Calculated properties

- amorphous SiO2 surface carrying 4.1 × 10¹⁴ OH/cm², band of the Hf-N stretch of N bonded to two C and Hf (mixed with the rock of CH3 bonded to C; the higher in wavenumber of 2 such; one mode per cell) at the reacting site before the step O-H* + (O)2Hf(NEtMe)2* → (O)3Hf(NEtMe)* + HNEtMe (earlier: Hf(NEtMe)4 binds at O-H and loses NEtMe as HNEtMe, then the grafted group loses NEtMe as HNEtMe to another O-H), cell covering 1.5 square nanometres: DFT (PBEsol) (remark: such values missed their lab check in r2SCAN+rVV10; one small patch, and a learned potential made the glass) harm. freq. 569 cm^-1